Calculated properties

formula & symmetry & case & method & remark & result \\
\hline
CoSi2 & Fm-3m & migration of the B interstitial, host Co pushed off its site and replaced by B in the relaxed initial state & r2SCAN & not checked against measurements; the lowest interstitial has a host atom off its site, which may take a high barrier to reach; in the undisturbed crystal it would dissolve less, bind to vacancies much more strongly and perhaps move faster; reaching this path from the most stable site may cost more & Em (3D diffusion, without ZPE) 2.45 eV; activation barrier for 3D migration including zero-point vibrational energy 2.46 eV \\
IrAl & Pm-3m & migration of the Ar interstitial & RPBE on rescaled r²SCAN geometries & not checked against measurements; the real crystal is probably full of vacancies, unlike this ideal one; the small cell strains the interstitial, raising its energy; the small cell strains the saddle, raising its energy & Em (3D diffusion, without ZPE) 0.31 eV; migration energy Em for three-dimensional diffusion including r2SCAN ZPE 0.30 eV \\